First-principles data

hexagonal La$_2$O$_3$(0001) hydroxylated to 10.0 OH groups/nm², F atom (bonded to La of the surface; accepting 3 H bonds from O) of reacted F2 (split into 2 × F (on La)), coverage 0.83 per nm²
functional: PBEsol ΔSCF on r2SCAN+rVV10 geometries
remark: not checked against measurements; one of several forms of this termination; the surface is metastable, as it has a lower form; other products may be lower; a little less sure, as it converged slowly
F 1s binding energy shift relative to F bonded to F in gas-phase F$_2$: -10.10 eV

bare a-Al$_2$O$_3$ surface, F atom (in F5W; bonded to W; one of 3 alike) of reacted WF6 (split into F5W (on Al and O) and F (on Al)), coverage 0.90 per nm²
functional: HSE06 ΔSCF on r2SCAN+rVV10 geometries
remark: not checked against measurements; one small patch, and a learned potential made the glass; other products may be lower; less sure, as electrons probably drifted into a level that the hole pulls down
F 1s binding energy minus that of F bonded to W in gaseous WF$_6$: -1.40 eV

hydroxylated monoclinic HfO2(-111), with 2.3 terminal OH and 2.3 bridging OH per nm², F atom (bonded to 2 Hf of the surface) of reacted ClF3 (split into ClF2 (on Hf) and F (on Hf)), coverage 0.76 per nm²
functional: HSE06 ΔSCF on r2SCAN+rVV10 geometries
remark: not checked against measurements; other products may be lower
F 1s CLS relative to gas-phase ClF$_3$ (F bonded to Cl, averaged over 3 atoms): -3.29 eV